- C₁₀H₆F₄O₄ [P2₁/c]: r2SCAN+rVV10 hole effective mass along [100] 3.1 m_0